Computed values

When a Si vacancy with 2 N in place of 2 C beside it near the interface of nitrided SiO2 on the polar faces of 4H-SiC (3.2 Å into the 4H-SiC from interface 1, the Si face, (0001), of 4H-SiC against nitrided SiO2) is calculated with hybrid DFT (HSE06) (remark: one site in one model; a broken-symmetry spin state; this method missed its lab check), the position of the 0/-1 charge transition level relative to the valence-band maximum of 4H-SiC is 1.54 eV.
We ran TASK on V_Si near the interface of Al<sub>2</sub>O<sub>3</sub> on the 4H polytype of SiC, (0001) face (4.0 Å into the 4H-SiC from interface 2, the C face, (000-1), of 4H-SiC against Al2O3, at a site bonded to 4 C) (remark: one site in one model; a metastable level in HSE06; the defect moves or rebonds away from this site; includes a wider rearrangement of the stack; involves a charge that breaks a bond of the interface's own; the same calculation in HSE06 missed its lab check) and found that its position of the +1/0 charge transition level relative to the valence-band maximum of 4H-SiC is 1.06 eV.